LAK run on SrCa2In2Ge [Cmcm], r2SCAN structure, axes a < b < c finished: ballistic conductance per area (across the (001) plane) = 0.108 ×10¹⁵ S/m², ballistic conductance per area (across the (100) plane) = 0.380 ×10¹⁵ S/m², ballistic conductance per area (across the (010) plane) = 0.0970 ×10¹⁵ S/m², ballistic conductance per area (across the (110) plane) = 0.357 ×10¹⁵ S/m², ballistic conductance per area (across the (101) plane) = 0.361 ×10¹⁵ S/m², ballistic conductance per area (across the (011) plane) = 0.115 ×10¹⁵ S/m²
harmonic transition-state theory on r2SCAN+rVV10//rev-vdW-DF2 run on detachment of C2H5 from surface-bound Ru(C2H5), with both C2H5 and Ru staying adsorbed, on Ru(10-11) (remark: the same calculation in rev-vdW-DF2 missed its lab check on barriers; an earlier saddle may be higher) finished: log10 of the forward rate constant in s⁻¹ (200 °C) = 6.5, log10 of the forward rate constant in s⁻¹ (300 °C) = 7.4, log10 of the forward rate constant in s⁻¹ (400 °C) = 8.1, log10 of the backward rate constant in s⁻¹ (300 °C, per site at unit coverages) = 8.3
r2SCAN+rVV10 with HSE06 band edges run on 2H-MoS2 [P63/mmc], W on Mo's site, with the pure elements as reservoirs (remark: not checked against measurements) finished: formation energy with Fermi level in mid gap = 0.21 eV, most stable charge with Fermi level in mid gap = 0.00 e
PBEsol run on Ir [Fm-3m], interstitial H at the 1/2⟨110⟩ 60° dislocation, Burgers vector 1/2⟨110⟩, line along ⟨110⟩, glide plane (111), one defect per 8.1 Å of line finished: distance from H to its nearest atom (at the core) = 1.78 Å, Löwdin charge of H (at the core) = -0.12 e, distance of its best site from the core's centre = 5.1 Å, excess Voronoi volume of its best site in the clean core = 4.8 %